Simulation summary

r²SCAN run on Sr3SmRhO6 (R-3c) (remark: 4f moments left out) finished: magnetic moment per atom = 0.00 μB/atom
r2SCAN+D4 run on HSiAsO3 (Pnma) finished: average volume per atom = 14.0 Å³ per atom
r2SCAN+rVV10 run on BiInO2 (Imma) finished: compression modulus = 34 GPa
the study of adsorption in HSE06+D4 (starting from r2SCAN's structures) run on HfReSi (P-62m), (11-21) surface (remark: on one of two sides that nearly tie) finished: H adsorption energy (HSE06+D4) = -1.53 eV
r²SCAN run on GdIr (Cmcm) finished: G = 35 GPa, modulus of elasticity in tension = 96 GPa
r²SCAN run on iron diboride (Pnma) finished: lowest formation energy of an A_B + B_A antisite defect pair = 4.57 eV
r²SCAN run on Ba4ZrN4 (P-1), (101) surface finished: surface energy γ = 0.54 J m-2
r²SCAN run on VFe4Co (P4/mmm), (213) surface finished: work function φ = 4.12 eV
RPA, on RPBE's structures run on Ca3Pd4Ge4 (Immm), (001) surface plane finished: RPA adsorption energy of H = -0.58 eV
r²SCAN run on AcNbO4 (I41/a) finished: formation energy from the elements = -3.43 eV/atom
r²SCAN run on Fe5Ni2 (C2/m) finished: density = 8.15 g cm⁻³, E_compound − E_competing phases = 48 meV atom⁻¹, E_coh = 4.68 eV/atom, N(E_F) = 0.80 per eV per atom
r2SCAN+rVV10 run on CaScBi (P4/nmm) finished: average volume per atom = 28.4 Å³ per atom